First-principles data

InP (F-43m) with Ti replacing 3.12% of the In atoms (6.1×10²⁰ cm⁻³), periodic array of neutral dopants, at the undoped r2SCAN+rVV10 lattice, a competing form, site symmetry -43m; r²SCAN (remark: not checked against measurements); total energy relative to the favored structure with -42m site symmetry 0.10 eV; average distance from Ti to its nearest neighbors 2.450 angstrom; Ti off-centering distance 0.00 angstrom; total spin moment per impurity 1 μB
θ-aluminium oxide, Ga-for-Al substitution next to a Si-for-Al substitution (Ga(Al)–Si(Al)), charge 0, spin 1/2, on the Al site with 4 O at a mean 1.77 Å and the Al site with 4 O at a mean 1.77 Å, about C1 symmetry, nucleus: O with 1 Ga at 1.90 Å and 3 Al at 1.91 to 1.94 Å, 3.37 Å from the atom with the most spin; PBEsol on HSE06 geometries (remark: this charge is never the stable one); isotropic hyperfine parameter a for ¹⁷O -86.5 MHz; ¹⁷O dipolar hyperfine coupling T (A∥ = a_iso + 2T) -8.25 MHz; eQV_zz/h at the ¹⁷O nucleus -1.87 MHz; atomic spin population (Voronoi partitioning) 0.061 electrons
geminal-silanol-terminated α-quartz SiO2(0001) (9.7 OH nm⁻²), etch step (*O)SiF3 + H(g) → *O• + SiHF3(g) (H• breaking the last Si-O back bond, from the Si side; once the site has reacted with 1 HF), simulation box with 1.44 nm² in-plane area; r²SCAN+rVV10; highest occupied level of the slab relative to the vacuum level before reaction -8.18 eV; energy of the lowest unoccupied state of the initial slab, referenced to vacuum -1.92 eV; outward dipole moment of the cell at the TS relative to the unreacted surface -0.11 e Å
rutile titania (space group P4_2/mnm), Rh-for-Ti substitution (Rh(Ti)), total spin moment of 1 μB in the 0 charge state and 0 μB in the -1 charge state; r²SCAN (remark: depends on the cell's size; such energies were too low in their lab check); vertical emission energy for radiative electron capture at charge state 0 0.93 eV; vertical optical ionization energy, electron to the conduction band, initial charge state -1 2.04 eV
SiClCH3* → SiCH3* + Cl* on the Mo/Si-terminated (110) surface of tetragonal MoSi2; harmonic transition-state theory on rev-vdW-DF2 (remark: this method missed its lab check on barriers); log10 k_f(200 °C) in s⁻¹ 12.5; log10 k_f(300 °C) in s⁻¹ 12.5; log10 k_f(400 °C) in s⁻¹ 12.5; log10 k_b (s⁻¹ per site, unit coverages) at 300 °C 9.0
Sc in place of one Al atom 2.9 Å below the Al-terminated NiAl(100) surface; r²SCAN+rVV10 on rescaled rev-vdW-DF2 geometries (remark: the same calculation in rev-vdW-DF2 missed its lab check on pure metals; the clean slab may be magnetic); E_f(Sc_Al) with respect to solid Sc and Al 0.53 eV
MgZnO2 (Pmc21) with 6.25% of the Zn sites occupied by Sn (1.3×10²¹ cm⁻³), ordered alloy, neutral dopants in a periodic supercell, undoped r2SCAN lattice parameters, without SOC; HSE06 on r²SCAN geometries (remark: not checked against measurements; one dopant per cell can't show mixed charge states); free-carrier-to-dopant ratio n_free/N_dop (carriers in host bands) 0.00
clean Pt(111) single-crystal surface, ordered monolayer of the carboxylic acid C12H22O2 (R-COOH → RCOO* + ½ H2, R = undec-10-enyl), surface density 5 molecules per nm², 1 in each cell; rev-vdW-DF2 (remark: not checked against measurements); ΔE_rxn per molecule (vs uncoated surface + gas, negative if favourable) -1.05 eV; ΔE_rxn per unit area (vs uncoated surface + gas, negative if exothermic) -5.3 eV/nm²; substrate workfunction (WF) before SAM deposition 5.98 eV
cubic tantalum monocarbide, Hf-for-Ta substitution (Hf(Ta)); RPBE (remark: not checked against measurements); V_rel 2.4 Å3; strain derivative of the formation energy under tensile biaxial strain in the (001) plane -76 meV/%; strain derivative of the defect formation energy under uniaxial tension along [100] -32 meV/%
Mn on an Al site at the Σ7 (321)[-111] symmetric tilt grain boundary of CsCl-structured RuAl, solute coverage of one atom per 1.00 nm²; r²SCAN (remark: not checked against measurements); min E_seg vs. substitutional solute in bulk RuAl (E_seg < 0: segregation favored) -0.04 eV
BN (space group F-43m), vacancy of B next to interstitial H, charge +1, spin 3/2, about C3v symmetry, nucleus: H with 1 N at 1.03 Å, part of the defect, 2.04 Å from the atom with the most spin; r²SCAN on HSE06 geometries (remark: a state with opposed spins is lower; not HSE06's ground state); ¹H isotropic hyperfine coupling constant -0.57 MHz; axial component b of the ¹H hyperfine tensor (with A∥ = a + 2b) 3.39 MHz; atomic spin population (Voronoi partitioning) 0.061 electrons
2H-molybdenum(IV) sulfide, H interstitial (H(i)), total spin moment of 0 μB in the +1 charge state and 1 μB in the 0 charge state; DD-r²SCAN (remark: such values missed their lab check); E_rel (q = +1, from the q = 0 geometry) 0.65 eV
zinc-blende SiGe, P-for-Ge substitution next to an O interstitial (P(Ge)–O(i)), an ordered alloy, charge -1, C2v symmetry, local vibrational mode: the 6th highest of 8, in a phonon gap; r²SCAN (remark: its lab check passed, but had no case like this); Δω_harm (¹⁶O → ¹⁸O at the defect O) -3.3 cm^-1
the reaction Cu(iPr-amd)* + H* → Cu* + HiPr-amd* on Al/Cu-terminated η2-CuAl(001) (axes b < c < a), HiPr-amd: N,N'-diisopropylacetamidine, iPr-amd: N,N'-diisopropylacetamidinate; r²SCAN+rVV10//rev-vdW-DF2 (remark: the same calculation in rev-vdW-DF2 missed its lab check); reaction barrier referenced to the separately adsorbed reactants 1.39 eV
uncovered (111) face of iridium, band of the symmetric Mo-F stretch of F bonded to Ir and Mo (mixed with the Ir-Mo stretch of Mo bonded to five F and Ir; skeletal bend at Mo bonded to five F and Ir; the lower in wavenumber of 2 such; one mode per cell) at the reacting site after the step MoF6 → MoF5* + F*, computational cell 1.0 nm² in area; r²SCAN+rVV10 (remark: the product may have lower forms); d_avg of the bonds involved in the stretching mode 2.142 angstrom; bond-projected interatomic force constant in Cartesian coordinates 1.8 eV/Å²; assigned motion's contribution to the vibrational band 40 %
low-density a-InGaZnO4 (ρ = 4.75 g/cm³), O atom (bonded to 2 In and 1 Zn; 3.13 Å from the defect) at an O vacancy with one H 3.0 Å away (charge -1; as H on metal; the missing O was bonded to 2 In and 1 Zn; the metals nearest to the vacant site are In at 1.4 Å, In at 2.4 Å, Zn at 2.6 Å, Ga at 3.1 Å and In at 3.7 Å); LAK on r²SCAN geometries (remark: such values missed their lab check; a learned potential made the glass; metals trap two of the electrons, and in HSE06 such forms are almost never as stable as charge +1); ¹⁷O NMR quadrupolar coupling parameter C_Q 3.84 MHz
fluorinated m-HfO2(-111) (18.3 F nm⁻²) after 4.6 nm⁻² O → 2 F exchanges, one impact of a neutral 25 eV Ar atom, normal impact, aimed 0.1 Å from the top Hf atom, perpendicular distances of the path 1.35 Å to F 1.2 Å above the top and 1.67 Å to F 1.0 Å above the top, slab temperature 0 K, at the largest force on the projectile; r²SCAN molecular dynamics (remark: the total energy wasn't well conserved; one trajectory, not a mean); kinetic energy (KE) of the impinging particle 1.28 eV
gaseous SrH2, name: strontium dihydride; binary-encounter-Bethe (BEB) theory on G0W0 levels//ωB97X-D3(BJ) (remark: not checked against measurements); total ionisation cross section σ_ion for 50 eV electrons 7.03 Å²; total ionisation cross section σ_ion for 70 eV electrons 6.36 Å²; total ionisation cross section σ_ion for 100 eV electrons 5.44 Å²; total ionisation cross section σ_ion for 200 eV electrons 3.62 Å²; total ionisation cross section σ_ion for 500 eV electrons 1.86 Å²; total ionisation cross section σ_ion for 1000 eV electrons 1.07 Å²
the aqueous oxidation of the Si-Si bond of Si(SiH3)3-SiH3 (a cluster model of silicon) by H2O2 with HF, 3 further explicit waters, etchant at 1 mol/L, its parts already together, multistep oxidation; r²SCAN-D4/SMD//B3LYP-D4 (remark: this method missed its lab check); ΔG‡ at 25 °C (maximum rise in G from the reactants or any prior minimum) 89.5 kJ mol⁻¹; log10 of the per-bond transition state theory rate in s⁻¹ at 25 °C with 1 M preformed etchant complex -2.9
bixbyite In2O3 (space group Ia-3), Si on In's site next to Zn on In's site, in its lowest form at each charge; HSE (remark: not checked against measurements); hydrostatic strain-induced shift in formation energy for charge state q = 0 at ΔV/V = -1.5% -190 meV; hydrostatic strain-induced shift in formation energy for charge state q = 0 at ΔV/V = +1.5% 170 meV; ΔE_f at -2% biaxial strain in the (001) plane, lowest-energy defect orientation, q = 0 -403 meV; ΔE_f at +2% biaxial strain in the (001) plane, lowest-energy defect orientation, q = 0 48 meV; ΔE_form (-1% strain, uniaxial stress ∥ [110], q = 0, most stable orientation) -76 meV; ΔE_form (+1% strain, uniaxial stress ∥ [110], q = 0, most stable orientation) -6 meV
sphalerite-type cadmium(II) telluride, Cr-for-Cd substitution (Cr(Cd)), total spin moment of 4 μB in the 0 charge state and 5 μB in the -1 charge state; HSE (remark: such energies were too low in their lab check); vertical optical ionization energy, electron to the conduction band, initial charge state -1 0.33 eV; vertical PL energy, valence band hole captured by the defect at q = -1 1.18 eV
uncovered (110) face of tantalum, band of the C-H stretch of CH bonded to two C and Ta (one mode per cell) at the reacting site after the step RuCp2 → Ru(C5H5)* + C5H5*, computational cell 1.2 nm² in area; r²SCAN+rVV10 (remark: the product may have lower forms); d_avg of the bonds involved in the stretching mode 1.082 angstrom; bond-projected interatomic force constant in Cartesian coordinates 33.5 eV/Å²
Si-N bond-breaking reaction in wet etching of silicon nitride (modeled as a Si(NHSiH3)(OH)2-NHSiH3 cluster) by aqueous HF2⁻ with NH4⁺, 3 additional explicit water molecules, 1 M preassociated etchant, associative pathway; ωB97M-V/SMD//B3LYP-D4 (remark: this method missed its lab check; ωB97M-V's Si-N barriers are far below those from measured etch rates); gas-phase electronic contribution to ΔG‡ at 25 °C -24.8 kJ mol⁻¹; continuum solvation contribution to the Gibbs energy of activation at 25 °C 3.6 kJ mol⁻¹; ΔZPVE term in ΔG‡ (25 °C) 11.5 kJ mol⁻¹; thermal enthalpy correction to ΔG‡ (excluding ZPE) at 25 °C -3.6 kJ mol⁻¹; −TΔ‡S (25 °C) 62.2 kJ mol⁻¹
reaction SiC(CH3)(NCH3)2* → Me-amd* + Si* on Ni/Si-terminated NiSi(010) (axes b < a < c), Me-amd: N,N'-dimethylacetamidinate; rev-vdW-DF2; C–Si distance in the transition state, breaking bond 2.22 angstrom; magnitude of the imaginary frequency at the transition state in the rigid-slab approximation 139 cm^-1; total net Bader charge of the adsorbed species in the TS geometry -0.95 e; ZPE correction to E_a,fwd -0.04 eV